At the harmonic transition-state theory on rev-vdW-DF2 level, the elementary step AlFI2* → AlFI* + I* on the Al-terminated (110) surface of γ-TiAl (remark: this method missed its lab check on barriers) shows a log10 of the rate constant of the forward reaction in s⁻¹ at 200 °C of 10.7, a log10 of the rate constant of the forward reaction in s⁻¹ at 300 °C of 11.0, a log10 of the rate constant of the forward reaction in s⁻¹ at 400 °C of 11.2, a log10 of the site-normalized backward rate constant in s⁻¹ at unit coverages, 300 °C of 12.1 and a log10 of the reaction probability per gas-surface collision at 300 °C of 0.0. According to harmonic transition-state theory on rev-vdW-DF2, the reaction Ru(PF3)* → Ru* + PF3* on Ru(0001) precovered with 5.9 CO per nm² (slab area 1.02 × 10⁻¹⁴ cm² per cell) (remark: this method missed its lab check on clean surfaces' barriers) has a log10 of the rate constant of the forward reaction in s⁻¹ at 200 °C of 9.1, a log10 of the rate constant of the forward reaction in s⁻¹ at 300 °C of 9.6, a log10 of the rate constant of the forward reaction in s⁻¹ at 400 °C of 10.0 and a log10 of the site-normalized backward rate constant in s⁻¹ at unit coverages, 300 °C of 8.9. At the harmonic transition-state theory on optB88-vdW//rev-vdW-DF2 level, the reaction Ta((CH3)3CN)(N(CH3)2)(NH)* → Ta((CH3)3CN)(N(CH3)2)* + NH* on N-terminated ε-TaN(10-11) (remark: the same calculation in rev-vdW-DF2 missed its lab check on barriers) shows a log10 of the rate constant of the forward reaction in s⁻¹ at 200 °C of 1.6, a log10 of the rate constant of the forward reaction in s⁻¹ at 300 °C of 3.5, a log10 of the rate constant of the forward reaction in s⁻¹ at 400 °C of 4.9 and a log10 of the site-normalized backward rate constant in s⁻¹ at unit coverages, 300 °C of 4.9. According to harmonic transition-state theory on rev-vdW-DF2, the dissociation of adsorbed SiI2N(CH3)2 into adsorbed N(CH3)2 and SiI2 on the Si-terminated (112) surface of tetragonal WSi2 (remark: this method missed its lab check on barriers) has a log10 of the rate constant of the forward reaction in s⁻¹ at 200 °C of 11.6, a log10 of the rate constant of the forward reaction in s⁻¹ at 300 °C of 11.9 and a log10 of the rate constant of the forward reaction in s⁻¹ at 400 °C of 12.1. According to harmonic transition-state theory on RPBE//rev-vdW-DF2, the reaction Ru(chd)* → Ru* + chd* on Ru/Si-terminated CsCl-type RuSi(110) (chd: 1,3-cyclohexadiene) (remark: only an estimate, as no saddle converged) has a log10 of the rate constant of the forward reaction in s⁻¹ at 200 °C of -12.0, a log10 of the rate constant of the forward reaction in s⁻¹ at 300 °C of -7.7, a log10 of the rate constant of the forward reaction in s⁻¹ at 400 °C of -4.7 and a log10 of the site-normalized backward rate constant in s⁻¹ at unit coverages, 300 °C of 5.8. At the harmonic transition-state theory on r2SCAN+rVV10//rev-vdW-DF2 level, the reaction MoCl* → Mo* + Cl* on Mo(321) precovered with 7.2 Cl per nm² (slab area 1.11 × 10⁻¹⁴ cm² per cell) (remark: the same calculation in rev-vdW-DF2 missed its lab check on clean surfaces' barriers; the layer rearranges into a higher form than its reference, and a lower one may exist; an adsorbed state may be short-lived; the barrier may be far too high, as the path may not begin at the reactant's lowest pose; the saddle has no imaginary mode on a rigid slab; may be too fast, as any rise to the separated fragments isn't counted) shows a log10 of the rate constant of the forward reaction in s⁻¹ at 200 °C of 1.3, a log10 of the rate constant of the forward reaction in s⁻¹ at 300 °C of 3.3 and a log10 of the rate constant of the forward reaction in s⁻¹ at 400 °C of 4.7. At the harmonic transition-state theory on rev-vdW-DF2 level, COH* → CO* + H* on Al/Co-terminated CoAl(110) (remark: this method missed its lab check on barriers) shows a log10 of the rate constant of the forward reaction in s⁻¹ at 200 °C of 5.5, a log10 of the rate constant of the forward reaction in s⁻¹ at 300 °C of 6.9, a log10 of the rate constant of the forward reaction in s⁻¹ at 400 °C of 7.9 and a log10 of the site-normalized backward rate constant in s⁻¹ at unit coverages, 300 °C of -6.0. According to harmonic transition-state theory on RPBE//rev-vdW-DF2, the reaction (MeCp)* → cyclo[C(CH2)CHCHCHCH]* + H* on Al/Sc-terminated Al3Sc(111) has a log10 of the rate constant of the forward reaction in s⁻¹ at 200 °C of -1.0, a log10 of the rate constant of the forward reaction in s⁻¹ at 300 °C of 1.4, a log10 of the rate constant of the forward reaction in s⁻¹ at 400 °C of 3.2 and a log10 of the site-normalized backward rate constant in s⁻¹ at unit coverages, 300 °C of 3.6.